| Crystal | Symmetry | Case | Theory | Remark | Result |
|---|---|---|---|---|---|
| intermetallic Zr4PdPt | P4/mmm | - | PBEsol | - | bulk modulus B0 143 GPa |
| Cu6SnSb | Fm-3m | - | PBEsol | - | frequency of the lowest Γ-point optical mode (negative values denote imaginary frequencies) 77.27 cm-1; electron-phonon coupling constant λ 0.319; mean free path le of conduction electrons at room temperature 12.77 nm |
| KCuTe | Cmcm | - | r²SCAN+D3(BJ)-ATM | - | static dielectric constant ε0 5.9 |
| Sc4BiTe4 (scandium bismuth telluride) | C2/m | - | HSE03 | - | cell volume per atom 28.2 A^3/atom |
| intermetallic Cu4Ag | C2/m | - | BEEF-vdW | - | density of electronic states g(E) within roughly 0.4 eV on either side of the Fermi level 0.303 states/eV per atom |
| Sc2S2Te | R3m | - | LDA (VWN) | doubtful: the gap is so narrow that the bands may be crossed or inverted | calculated minimum vertical band gap 0.741 eV |
| GaAl6P2As5 | R3m | - | r2SCAN | - | frequency of the lowest Γ-point optical mode (negative values denote imaginary frequencies) 41.99 cm-1 |
| K2NiF4-type Ca2SiO4 | I4/mmm | - | B3PW91 | - | calculated minimum vertical band gap 7.233 eV |
| MgBi2O6 | P42/mnm | -0.5% biaxial strain in the (001) plane | PBEsol | without LO-TO splitting | highest phonon wavenumber at q = 0 (without LO–TO splitting) 649 cm-1 |
| intermetallic Fe2Pt3Ni | C2/m | - | EAM (force field) | without LO-TO splitting | highest phonon wavenumber at q = 0 (without LO–TO splitting) 238 cm-1 |
| SrH2PbO2BrCl | Cm | uniaxial strain ∥ [100]: +3% | HSE06+BSE | - | EB of the lowest-lying direct exciton 0.544 eV; excitation energy of the lowest-lying bright excitonic state 3.819 eV; n_BSE(589 nm) 2.138 |
| ordered ZnSe0.5Te0.5 | P-4m2 | - | PBEsol+D3 | - | heat of formation -0.48 eV atom⁻¹ |
| intermetallic BaNiZn | P-6m2 | - | PBEsol+DMFT | - | calculated bandgap 0.00 eV |
| ordered In0.2Ga0.8P0.4As0.6 | R3m | -2.4% biaxial strain parallel to (0001) | r²SCANh | - | calculated minimum vertical band gap 1.698 eV; strain-induced change in total energy 15.00 meV/atom; half-trace of the in-plane stress tensor (compression negative) -4.584 GPa |
| Sr2MnSnO6 (strontium manganese tin oxide) | I4/m | - | PBEsol+SOC | - | maximum site-projected spin moment 2.662 μ_B; max. abs. orbital moment on a single atom 0.029 μ_B |
| LuAu2GaS4 | I-4 | - | optB88-vdW+U | - | calculated bandgap 0.71 eV |